Simulation summary

Ag$_\text{Si}$ in 4H-carborundum (on the hexagonal site of Si, net spin 3 μB at charge 0 and 2 μB at charge -1) was studied in HISS (remark: the spin is unsure; such values missed their lab check), where its Franck–Condon shift d$_{FC}$ in charge state 0, from the geometry of charge state -1 equals 0.29 eV, its S (q = 0, from the q = -1 geometry) equals 4.8, its accepting-mode phonon energy ħΩ for charge state 0, along the 0/-1 configuration coordinate equals 50 meV, its Franck–Condon shift d$_{FC}$ in charge state -1, from the geometry of charge state 0 equals 0.29 eV, its S (q = -1, from the q = 0 geometry) equals 4.7 and its accepting-mode phonon energy ħΩ for charge state -1, along the 0/-1 configuration coordinate equals 52 meV.
The reaction Ti* + F* + Al(CH3)3(g) → Ti(CH3)* + AlF(CH3)2(g) at a top Ti atom (originally bonded to 4 O and 2 F) on fluorinated anatase TiO$_{2}$(101) carrying 10.3 F/nm² (1.16 nm² cell) was studied in r2SCAN+rVV10 (remark: not checked against measurements; a state may be metastable), where its reaction energy of ligand uptake equals -0.16 eV.
Within ωB97X-D3(BJ), gaseous RhHCl2⁺ (quartet, rearranged, cation of: dichlorohydridorhodium) is found to have a minimum Hirshfeld spin population on any Cl atom of 0.06 and a max. Hirshfeld spin on any one Cl atom of 0.51.
Within PBE0-D3(BJ)//ωB97X-D3(BJ), the gas-phase dissociative ionization e⁻ + Ga(NMe2) → Ga⁺ + NMe2 + 2 e⁻ (remark: not checked against measurements) is found to have a thermochemical threshold at 0 K of 9.04 eV.
the attack of H$_{3}$PO$_{4}$(aq) that breaks the Si–N bond of Si(NH$_{2}$)$_{2}$F-NHSiH$_{3}$ (a cluster representing silicon nitride) (4 further explicit waters, etchant at 1 mol/L, associative path) was studied in ωB97M-V/SMD//B3LYP-D4 (remark: this method missed its lab check), where its ΔE$_{elec}$ of the adduct intermediate Int3 vs. separated reactants equals -148.2 kJ mol⁻¹, its electronic energy of the fourth saddle point (hydrogen transfer) measured from the separated-reactant limit equals -138.7 kJ mol⁻¹, its ΔE$_{el}$ for separated reactants → Int4 (adduct) equals -149.0 kJ mol⁻¹, its electronic energy of the fifth transition state relative to the separated reactants (2 H transfers) equals -122.4 kJ/mol, its E$_{el}$(INT5, adduct) − E$_{el}$(separated reactants) equals -186.0 kJ mol⁻¹ and its electronic energy of the sixth transition state relative to the separated reactants (Si-N breaks) equals -145.0 kJ/mol.
A Ga atom (neighbours O at 1.84, 1.90, 1.99, 2.05 and 2.32 Å; H at 1.95 Å; nearest metal Zn at 2.74 Å; 1.95 Å from the defect) at interstitial H (charge 0; as H on metal; nearest metals Zn at 1.8 Å, Ga at 1.9 Å, Ga at 2.8 Å, Ga at 2.8 Å and Zn at 3.1 Å) in In-Ga-Zn oxide (amorphous, 1:3:2 metal atomic ratio) was studied in LAK on r2SCAN geometries (remark: a learned potential made the glass; this form is never the stable one in HSE06), where its site-projected s spin magnetisation (PAW sphere) equals -0.010 electrons, its p component of the local spin magnetization in the PAW sphere equals 0.000 electrons and its spin-up minus spin-down d occupation in the atom's PAW sphere equals 0.019 electrons.
Within r2SCAN + Landauer transport, Mn at the (11-23)[1-100] symmetric tilt grain boundary in hcp Ru (substituting for Ru, 1.21 solute atoms per nm²) (remark: this method missed its lab check on pure metals' clean boundaries; what a magnetic solute adds depends strongly on the functional; may not be converged) is found to have a spin-resolved specific resistance (spin up) of 1.30 fΩ m² and an AR_↓ of 1.31 fΩ m².
A surface Al atom (bonded to 5 O; 1.4 Å below the surface's top heavy atom) of amorphous Al2O3 with 7.2 OH per nm² was studied in PBEsol ΔSCF on r2SCAN+rVV10 geometries (remark: one small patch, and a learned potential made the glass; the surface is metastable, as it has a lower form; its calibration, in a metal, may not carry over), where its E$_{B}$(Al 2p3/2) (E$_{vac}$ = 0, calibrated to one experimental line) equals 79.15 eV.
Within PBEsol, Co$_\text{Mo}$ in alpha-moly disilicide (I4/mmm) (remark: not checked against measurements) is found to have a relaxation volume of -3.8 Å3, a m$_{loc}$ (solute) of 0.5 μ_B, a ΔM$_{tot}$ (defective minus pristine cell) of 0.7 μ_B, a dE_f/dε for biaxial strain in the (001) plane, tension positive of 66 meV/% and a strain derivative of the defect formation energy under uniaxial tension along [100] of 24 meV/%.
the Σ5 (001) twist grain boundary in rock-salt TaC was studied in r²SCAN, where its shortest carbon-carbon distance equals 3.02 angstrom, its minimum C-Ta distance equals 2.10 angstrom and its shortest tantalum-tantalum distance equals 3.03 angstrom.
an interstitial O$_{2}$ molecule in a-InZnO with In:Zn = 1:3 (at a site beside a void where it rests at charge 0 as a triplet O2 molecule, with O bonded to Zn at 2.23 Å, and O bonded to In at 2.48 Å) was studied in HSE06 (relaxed in HSE06) (remark: a learned potential made the glass; not checked against measurements, and a related check on crystals missed; one site in one model), where its effective correlation energy U equals 0.97 eV.
the Langmuir–Hinshelwood step TiI4* + H* → TiI3* + HI* on the Al-terminated (110) face of γ-TiAl was studied in optB88-vdW//rev-vdW-DF2 (remark: this method puts whole depositions too far uphill; an adsorbed state has a lower form, perhaps behind a barrier), where its reaction energy at infinite separation of the adsorbed species equals 0.41 eV.
Within a collision-limit estimate on ωB97M(2)//PBE0-D3(BJ), the gas-phase reaction Sb(NEt2)3 → Sb(NEt2)2 + NEt2 (remark: not checked against measurements) is found to have a log10 of an upper bound on the high-pressure rate constant in s⁻¹ at 200 °C of -4.9, a log10 of an upper bound on the high-pressure rate constant in s⁻¹ at 300 °C of -0.4 and a log10 of an upper bound on the high-pressure rate constant in s⁻¹ at 400 °C of 2.8.
Within r2SCAN-D4//PBE0-D3(BJ), the gas-phase reaction FeF2 → FeF + F (remark: a ground state's spin is unsure) is found to have a bond dissociation enthalpy at 298 K of 559.0 kJ mol⁻¹.
a single gas-phase pair of neutral Ga and Zr atoms (lowest electronic state found, spin-unrestricted) was studied in scalar-relativistic r2SCAN, where its ⟨S²⟩ at 0.7 Å equals 3.77, its ⟨S²⟩ at 0.8 Å equals 3.77, its ⟨S²⟩ at 0.9 Å equals 3.77, its ⟨S²⟩ at 1 Å equals 3.77, its ⟨S²⟩ at 1.1 Å equals 0.76 and its ⟨S²⟩ at 1.2 Å equals 0.76.
A Ga atom (bonded to 4 O at 1.81 to 1.87 Å) in amorphous InGaZnO4 of low density (5.24 g/cm³) (defect-free, quenched sample 4) was studied in LAK on r2SCAN geometries (remark: such values missed their lab check; a learned potential made the glass), where its ⁷¹Ga quadrupolar coupling constant C_Q equals -12.3 MHz.
Tricarbonyl(trimethylenemethane)ruthenium adsorbed on bare NiSi(010) slab cut from the Pnma cell with b as its shortest edge (1.13 nm² cell) was studied in r2SCAN+rVV10 (remark: not checked against measurements; a lower, reacted state exists; the adsorbed molecule has a nearly broken bond; the slab has a lower form), where its energy of molecular adsorption, with negative values meaning bound equals -1.98 eV.
R3m-phase InGaZnO$_{4}$ doped on the Zn site at Nb/(Nb + Zn) = 11.1 at.% (1.4×10²¹ Nb atoms/cm³) (crystal with Ga and Zn in separate layers, periodic array of neutral dopants, at the undoped r2SCAN lattice, no spin-orbit coupling) was studied in r²SCAN (remark: not checked against measurements), where its fraction of the conduction band edge state on niobium equals 0.6 % and its spin splitting at the bottom of the conduction band (E$_{minority}$ − E$_{majority}$) equals 0.026 eV.
Within optB88-vdW//rev-vdW-DF2, the (10$\bar{1}$1) surface of dipalladium silicide (Pd$_{2}$Si) (P$\bar{6}$2m) (outer planes as cut: Si/PdSi/Si/Pd at depths of 0.0/0.5/1.0/1.2 Å) (remark: not checked against measurements) is found to have a work function Φ of 4.9 eV. Experiment gives Pd2Si (P-62m) a work function of 5.1 eV (approximate mid-value of reported values).
Within r2SCAN+rVV10, Pca2₁ ZrO$_{2}$ with 12.5% Cr on cation sites, compensated by vacancies on 3.12% of O sites (stress-free, one quasi-random Zr28Cr4O62 cell, uniform polarization reversal with the polar and spacer layers swapping roles) (remark: this method missed its lab check; real films switch at far lower fields) is found to have an intrinsic switching field from the maximum slope of the energy path, forward of 12.3 MV/cm and a backward-switching intrinsic E$_{c}$, from the steepest gradient of the energy–polarization path of 8.9 MV/cm.
Within r2SCAN with semicore states, an O atom (bonded to 3 In and 1 Zn at 1.95 to 2.24 Å) in In-Ga-Zn oxide (amorphous, 5:1:3 metal atomic ratio) (defect-free, quenched sample 3) (remark: such values missed their lab check; a learned potential made the glass) is found to have a C_Q(¹⁷O) of 3.65 MHz.
Within HSE06 on r2SCAN+rVV10 geometries, non-polar orthorhombic (Pbcn) HfO2 with Si on 6.25% of the cation sites (clamped to the polar phase's (001) plane at +3% biaxial strain, in its own lowest orientation, one quasi-random Hf30Si2O64 cell) (remark: not checked against measurements) is found to have a total energy referenced to the monoclinic film of 57.8 meV per formula unit.
the 180° domain wall on (10-10) in wurtzite BN (the zigzag inversion boundary IDB*, at -2% biaxial strain across the polar axis) was studied in r2SCAN+rVV10 (remark: not checked against measurements; small changes of the gap are unreliable), where its calculated bandgap energy (of a single domain, on the supercell's k-mesh) equals 5.7 eV, its calculated bandgap energy (with the walls, on the supercell's k-mesh) equals 5.7 eV, its VBM shift relative to a single domain equals 0.00 eV and its CBM relative to the single-domain CBM equals -0.05 eV.
The etch step CH3F(g) → CH3 (on 1 O) + F (on 1 W) (CH3F breaking its C-F bond) on bare monoclinic WO3(001) (1.08 nm² cell) was studied in ωB97M-V//r2SCAN+rVV10 (remark: not checked against measurements), where its activation energy from the adsorbed state equals 1.92 eV, its transition-state energy relative to the separated reactants equals 1.16 eV and its reverse reaction barrier equals 1.85 eV.